- ordered Ga₀.₆₂₅In₀.₃₇₅P (P3m1): r²SCAN harmonic mean of the directional hole effective masses 0.309 m_e
- Cd₂Zn₅Te₇ (R3m): vdW-DF harmonic mean of the directional hole effective masses 0.226 m_e
- ordered Mg₀.₅Hg₀.₂₅Zn₀.₂₅Te (I-42m): GGA-PBEsol harmonic mean of the directional hole effective masses 0.227 m_e, arithmetic mean of the Voigt and Reuss shear moduli 14.31 GPa, VRH Young's modulus 38.40 GPa, C11 52.25 GPa, C12 35.08 GPa, C13 34.23 GPa
- HfSn₂S₅Se (Cm): MS1 (remark: doubtful) harmonic mean of the directional hole effective masses 0.405 m_e